With DFT (r2SCAN), we obtain for Ti2SnO6 (P-31m) a mean atomic volume of 11 A^3/atom.

Calculations on BiB2S4 (P4/nnc) with DFT (r2SCAN) (remark: without LO-TO splitting) yield a top zone-centre optical mode of 799 cm^-1.

With DFT (r2SCAN), we obtain for RaPb2 (P-3m1) a total magnetic moment per atom of 0.0 μB per atom.

With the Boltzmann equation for a metal (r2SCAN, scaled by Ziman's formula, with PBEsol's spin-orbit correction), we obtain for ZrTaB4 (R-3m) a ρ_ph(77 K) from Ziman's formula (r2SCAN, with any SOC correction) of 0.67 μΩ-cm.

Calculations on a (110)-oriented Li4ZnGa2 surface (Cmcm) with DFT (r2SCAN) yield a surface energy per unit area of 0.8 J m-2.

With r2SCAN, from the Fermi surface, we obtain for NbO-type molybdenum mononitride a direction-averaged plasma frequency of 5.29 eV.

Calculations on a (0001)-oriented Na3In2Hf4N8F surface (R-3m) with DFT (r2SCAN) (remark: may be polar) yield a surface energy per unit area of 1.9 J m-2.

Calculations on TlSbS2 (thallium antimony disulfide) (C2/c) with hybrid DFT (HSE06) yield a calculated minimum direct band gap of 1.82 eV and a calculated band gap in the presence of spin-orbit coupling of 1.41 eV. As measured, TlSbS2 (P-1) has a smallest direct gap of 1.69 eV (300 K, reflectivity) and a band gap of 1.56 eV (300 K, indirect, reflectivity).